{"formula": "dissociation of an isolated PtCl2(CO) molecule into PtCl(CO) and Cl⁻ upon capture of a free electron", "xc": "CCSD(T)//ωB97X-D3(BJ)", "remark": "not checked against measurements", "thermochemical onset at 0 K [eV]": -0.98}
{"formula": "gas-phase CO⁺ formation via e⁻ + Pt(CO)2(PH3) → Pt(CO)(PH3) + CO⁺ + 2e⁻", "xc": "CCSD(T)//ωB97X-D3(BJ)", "remark": "not checked against measurements", "thermochemical onset at 0 K [eV]": 14.84}